DFT results

We ran harmonic transition-state theory on RPBE//rev-vdW-DF2 on the reaction Ru(C6H6)(chd)* → Ru(chd)* + C6H6* on Ru(0001) precovered with 1.3 chd per nm² (1.59 nm² cell, chd: 1,3-cyclohexadiene) (remark: the search may have missed a lower arrangement of the layer; the path may rise further; any barrier to entering the layer is left out; only an estimate, as no saddle converged; may be too fast, as any rise to the separated fragments isn't counted) and found that its log10 γ (reaction probability per gas-phase collision with the surface, no blocking by the layer, 300 °C) is -23.6.
We ran harmonic transition-state theory on RPBE//rev-vdW-DF2 on the reaction Rh(C2H4)2(Cp)* → Rh(cyclo[CCHCHCHCH])(C2H4)2* + H* on Rh(111) precovered with 1.3 (Cp) per nm² (supercell area of 1.57 nm²) (remark: any barrier to entering the layer is left out; may be too fast, as any rise to the separated fragments isn't counted) and found that its log10 γ (reaction probability per gas-phase collision with the surface, no blocking by the layer, 300 °C) is -13.6.
We ran harmonic transition-state theory on optB88-vdW//rev-vdW-DF2 on *SiH4 → *SiH3 + *H on (CH3)3CN*-precovered Mo(110), 1.7 (CH3)3CN* nm⁻² (supercell area of 1.75 nm²) (remark: the same calculation in rev-vdW-DF2 missed its lab check on clean surfaces' barriers; no saddle was found on the path) and found that its log10 γ (reaction probability per gas-phase collision with the surface, no blocking by the layer, 300 °C) is 0.0.